DD-PBE0 on HSE06 geometries predicts that the Ca_Al defect in wurtzite AlN (#186) (charge +1, spin 1, about Cs symmetry, nucleus: N with 4 Al at 1.85 to 1.90 Å, 2.82 Å from the atom with the most spin, mean of 2 alike) has an a_iso(¹⁴N) of 1.56 MHz, a nitrogen-14 anisotropic hyperfine parameter (A∥ − a)/2 of 1.64 MHz, a ¹⁴N quadrupole coupling constant e²qQ/h of 0.16 MHz and a N↑ − N↓ in the atom's Voronoi cell of 0.057 electrons.